Simulation summary

Formula, Symmetry, System, Functional, Remark, ⁶⁹Ga quadrupole coupling constant [MHz], Spin density integrated over the atom's Voronoi cell [electrons]
wurtzite gallium(III) nitride, P63mc, "Cd(Ga)-Mn(Ga) complex, charge +1, spin 1, about Cs symmetry, nucleus: Ga with 4 N at 1.88 to 2.05 Å, 3.26 Å from the atom with the most spin, mean of 2 alike", r2SCAN on HSE06 geometries, -, 27.6, 0.008
monoclinic gallia, -, "N(O)-S(O) complex, charge 0, spin 1/2, on the O site with 3 Ga at a mean 1.91 Å and the O site with 3 Ga at a mean 1.87 Å, about C1 symmetry, nucleus: Ga with 2 O at 1.82 to 1.84 Å, 1 N at 1.86 Å and 1 S at 2.19 Å, 1.86 Å from the atom with the most spin", PBEsol on HSE06 geometries, this charge is never the stable one, -21.9, -0.001